Simulation summary

At the HISS level, a N substitutional on O in IGZO in P2/m (with its cations ordered, on the O site with 3 In + 1 Zn neighbours at a mean 2.12 Å, net spin 1 μB at charge +4 and 2 μB at charge +3, in a metastable form at charge +3) (remark: it has rearranged away from the named sites; one charge is never the lowest (negative U); an unsure charge correction; such barriers missed their lab check, and real ones can be far lower) shows a classical barrier for hole capture at charge state +3 (configuration-coordinate diagram) of 0.80 eV.

According to r²SCAN+rVV10, W(CO)6 on a Si0.5Ge0.5(100) slab with Si-bound OH and Ge-bound H on each dimer, on alternating sides of the row (coverage 0.82 per nm², intact) (remark: one random arrangement of the alloy) has a total Bader charge summed over the adsorbate atoms, net of nuclear charge of -0.04 e and a shift in the local vacuum level above the surface upon adsorption of 0.08 eV.

At the GGA-PBEsol level, off-center O on the Ru site in ruthenium aluminide in Pm-3m (remark: not checked against measurements) shows an E_f − E_f,min for O sites, Ru-rich limit bounded by zero native defect formation energy of 1.37 eV, an E_f − E_f,min for O sites, Al-rich limit bounded by zero native defect formation energy of 0.23 eV and a ΔE_f relative to the most stable O site (midpoint chemical potentials) of 0.80 eV.

According to r²SCAN, GaN (wurtzite), Y content 50% of cation sites (stress-free, one quasi-random Ga24Y24N48 cell, uniform polarization reversal through the layered hexagonal structure) (remark: the same calculation in r2SCAN+rVV10 missed its lab check; real films switch at far lower fields) has an intrinsic switching field from the maximum slope of the energy path, forward of 14.8 MV/cm and an intrinsic coercive field from the maximum slope of the switching path, backward of 14.7 MV/cm.

According to GGA-PBEsol, monoclinic (P21/c) Hf0.5Zr0.5O2 with Y on 3.12% of the cation sites and Ta on 3.12% of the cation sites (stress-free, one quasi-random Hf15Zr15YTaO64 cell) (remark: not checked against measurements) has a shortest pseudocubic lattice parameter of 5.117 angstrom, a pseudocubic lattice parameter b_pc, with a_pc ≤ b_pc ≤ c_pc of 5.197 angstrom and a largest pseudocubic lattice parameter of 5.284 angstrom.

At the optB88-vdW//rev-vdW-DF2 level, the surface reaction CCCCC_ads → CCC_ads + C2_ads on CoSi2(111), Si termination (remark: not checked against measurements; the surface itself rearranges) shows an energy change of the surface reaction, each species adsorbed on its own of 0.85 eV.

At the PBE0-D3(BJ)//ωB97X-D3(BJ) level, the gas-phase dissociative ionization e⁻ + ZrCpCl → ZrCl + Cp⁺ + 2 e⁻ (remark: not checked against measurements; a ground state's spin is unsure) shows a 0 K thermochemical threshold energy of 13.15 eV.

According to transition-state theory on r²SCAN+rVV10, one Cl2 molecule in low-density SiO2 glass (remark: not checked against measurements; the glass is a bond-switching model; uncertain by an order of magnitude or more; a real film may be far more permeable) has a common logarithm of the infinite-dilution permeability in mol m⁻¹ s⁻¹ Pa⁻¹ at T = 200 °C (median of 5 supercells) of -14.7, a common logarithm of the infinite-dilution permeability in mol m⁻¹ s⁻¹ Pa⁻¹ at T = 400 °C (median of 5 supercells) of -14.7 and a common logarithm of the infinite-dilution permeability in mol m⁻¹ s⁻¹ Pa⁻¹ at T = 900 °C (median of 5 supercells) of -14.6.

According to rev-vdW-DF2, SiH3N(CH3)2 on the Si-terminated PtSi(011) surface (axes b < a < c) (remark: this method missed its lab check on binding energies) has an adsorption free energy in the harmonic approximation at 200 °C and 10 Pa of 0.03 eV, an adsorption free energy in the harmonic approximation at 300 °C and 10 Pa of 0.31 eV and an adsorption free energy in the harmonic approximation at 400 °C and 10 Pa of 0.58 eV.

At the rev-vdW-DF2//r²SCAN+rVV10 level, SiMeCl3 adsorbed on bare Ge(100), with buckled dimers (p(2×2)) (coverage 0.78 per nm², intact) (remark: the same calculation in r2SCAN+rVV10 missed its lab check; at best metastable, as a reacted form is lower in r2SCAN+rVV10) shows an E_ad (negative values indicate attraction to the surface) of -0.43 eV.

According to GGA-PBEsol, P→Ni substitution (P in place of Ni) at the Σ3 (112)[1-10] symmetric tilt GB in CsCl-structure NiAl (one solute atom per 0.80 nm²) (remark: not checked against measurements) has a Rice-Wang embrittlement energy per solute atom, signed negative for embrittlers and positive for cohesion enhancers, solute at its lowest-energy site on either fracture surface of -2.32 eV.

According to r²SCAN+rVV10, the band of the antisymmetric C-H stretch of CH3 bonded to N (2 modes per cell) at the reacting site after the step N-H* + SiMe3(NMe2) → N-SiMe2(NMe2)* + CH4 on β-Si3N4(0001) with NH2 and NH coverages of 6.0 and 6.0 nm⁻² (1.5 nm² cell) (remark: not checked against measurements; the product may have lower forms) has an infrared band strength per cell for out-of-plane polarisation of 5.3 km/mol.

According to r²SCAN+rVV10, a ferroelectric Pca2_1 HfO2(001) film sandwiched between N-terminated MoN(0001) electrodes under short-circuit conditions (8 cation planes thick, NiAs-type MoN strained to fit the film, abrupt single-domain model, polarization counted from cubic fluorite, polarity named as it started, at the interface that the polarization points away from) (remark: not checked against measurements; the electrode is strained by up to 5.7%; the film didn't stay uniform, so its phase and any polarization are only the starting ones; an electrode reconstructed; the film reconstructed here) has an interfacial separation (outermost film cations to first electrode plane) of 3.71 angstrom, an intralayer buckling of the electrode's 1st layer of 0.27 angstrom, a net charge of the nearer electrode half by Bader partitioning, normalised to interface area of 2.29 e/nm², an average net charge on the film's outermost oxygen atoms from Bader analysis of -1.16 e and a maximum protrusion of film oxygen beyond the film's outermost cations of 1.46 angstrom.

At the LC-ωPBE-D3(BJ)/SMD//B3LYP-D4 level, the aqueous cleavage of the Si-O bond of SiF3-OSiH3 (a cluster model of SiO2) by HF with HCl (3 further explicit waters, etchant at 1 mol/L, its parts already together, associative path) (remark: this method missed its lab check; the change with temperature is unreliable) shows a log10 of the per-bond transition state theory rate in s⁻¹ at 80 °C with 1 M preformed etchant complex of 4.7.

At the r²SCAN+rVV10//rev-vdW-DF2 level, the reaction HI* + O* → OH* + I* on Ru(0001) precovered with 11.8 O per nm² (1.02 nm² cell) (remark: not checked against measurements) shows an energy change of the surface reaction, each species adsorbed on its own of -1.33 eV.

At the B2GP-PLYP-D3(BJ)//ωB97X-D3(BJ) level, gaseous Ge(SiH3)4 (name: tetrakis(silyl)germane) shows a vertical ionization energy of 9.53 eV.

According to DD-r²SCAN, a N interstitial in beta-gallium oxide in C2/m (net spin 0 μB at charge +3 and 1 μB at charge +2, in a metastable form at charge +3) (remark: the same atoms are lower as another defect; the host also self-traps holes; such barriers missed their lab check, and real ones can be far lower) has a classical barrier for hole capture at charge state +2 (configuration-coordinate diagram) of 0.00 eV and an activation barrier for capture of a hole at charge +2, Marcus model of 0.00 eV.

According to scalar-relativistic LDA, the Ga–Kr pair (neutral atoms, isolated) (lowest electronic state found, head-on collision, by centre-of-mass energy) (remark: not checked against measurements) has a classical turning point at 1 eV of 2.231 angstrom, a classical turning point at 3 eV of 1.965 angstrom, a classical turning point at 10 eV of 1.647 angstrom, a classical turning point at 30 eV of 1.360 angstrom, a classical turning point at 100 eV of 1.057 angstrom and a classical turning point at 300 eV of 0.816 angstrom.

According to PBEsol on rescaled r²SCAN geometries, diffusion of interstitial O in cobalt aluminide in Pm-3m (remark: not checked against measurements; run without spin, though r2SCAN would give the crystal moments; the barrier differs much at the rougher settings that chose the path) has a migration barrier for 3D diffusion without ZPE correction of 0.38 eV and a 3D diffusion barrier with r2SCAN zero-point correction of 0.38 eV.

At the HSE06 ΔSCF level, a Si atom (bonded to 1 H at 1.49 Å and 3 Si at 2.33 to 2.35 Å; 0.7 Å into the Si from the Si/SiO2 interface at the channel's upper face) in a stack of Si(110)/SiO2/HfO2 stack (remark: atoms' shifts narrowly missed their lab check; one small model of the interface; the frozen core made Si's shifts 12% too large in test molecules) shows a silicon 2p binding energy minus its average over the interior of the Si layer of -0.02 eV.

According to r²SCAN-D4//ωB97X-D3(BJ), the splitting of a free As2H4 molecule into neutral AsH2AsH and H fragments (parent molecule: diarsane) (remark: not checked against measurements) has a BDE at 0 K of 2.97 eV.

At the a collision-limit estimate on ωB97M-V//PBE0-D3(BJ) level, the gas-phase reaction AlF3(thf) → AlF3 + THF (thf: tetrahydrofuran) (remark: not checked against measurements) shows a maximum possible log10 k∞ at 200 °C, k∞ in s⁻¹ of -0.1, a maximum possible log10 k∞ at 300 °C, k∞ in s⁻¹ of 3.0 and a maximum possible log10 k∞ at 400 °C, k∞ in s⁻¹ of 5.1.

At the scalar-relativistic r²SCAN level, the Na–Ge pair (neutral atoms, isolated) (lowest electronic state found) shows a highest occupied molecular orbital (HOMO) energy at r = 0.15 Å of -3.88 eV, a highest occupied molecular orbital (HOMO) energy at r = 0.2 Å of -3.76 eV, a highest occupied molecular orbital (HOMO) energy at r = 0.25 Å of -2.70 eV, a highest occupied molecular orbital (HOMO) energy at r = 0.3 Å of -2.89 eV, a highest occupied molecular orbital (HOMO) energy at r = 0.35 Å of -3.44 eV and a highest occupied molecular orbital (HOMO) energy at r = 0.4 Å of -4.49 eV.

At the r²SCAN+rVV10 level, SiMe3(OH) adsorbed on bare C54-TiSi2(001) (coverage 0.64 per nm², intact) (remark: the thin slab distorts; the surface is metastable, as it has a lower form) shows a deformation energy of the surface of 0.07 eV, an E(adsorbate in adsorbed geometry) − E(relaxed free adsorbate) of 0.07 eV, a ΔE_int of the deformed adsorbate and slab of -1.47 eV and a nonlocal dispersion contribution to the adsorption energy of -0.35 eV.